Simulation summary

LaPbPd [P-6m2] / PET-OMAD-S (machine-learned potential) / bulk modulus 71 GPa
Mg4SrY3 [P4/mmm] / r²SCAN / bulk modulus 37 GPa
IrRbS2 [P6_3/mmc] / PET-OMat-S (machine-learned potential) / bulk modulus 64 GPa
Al5Mn [P-62m] / SevenNet-0 (machine-learned potential) / bulk modulus 79 GPa
C7H10Se5 [P1] / rVV10 / bulk modulus 13 GPa
NaO4Se [P-1] / GGA-PBEsol / bulk modulus 29 GPa
CaCu6GdLa [P6_3/mmc] / PET-OMat-S (machine-learned potential) / bulk modulus 63 GPa
Ba2CdBi2 [Cmc21] / PET-OMat-S (machine-learned potential) / bulk modulus 25 GPa
GaHf4InPt4Sb2 [I-4] / PET-OMat-S (machine-learned potential) / bulk modulus 138 GPa
AgBiOSe [P4/nmm] / SevenNet-l3i5 (machine-learned potential) / bulk modulus 71 GPa
RuNiAl [P3m1] / GGA-PBEsol / bulk modulus 193 GPa
AlAuV2 [I4/mmm] / GGA-PBEsol / bulk modulus 185 GPa
MnTa2 [I4/mmm] / vdW-DF-cx / bulk modulus 250 GPa
Co3HgZn2Zr3 [Ama2], ordered, space group Pm, 67% unlike pairs / MACE-MPA-0 (machine-learned potential) / bulk modulus 129 GPa
AlNaSe2 [I4/mcm] / PET-MAD-S 1.6 (machine-learned potential) / bulk modulus 32 GPa
CaCu4In2Sn [R-3m] / PET-OMat-S (machine-learned potential) / bulk modulus 54 GPa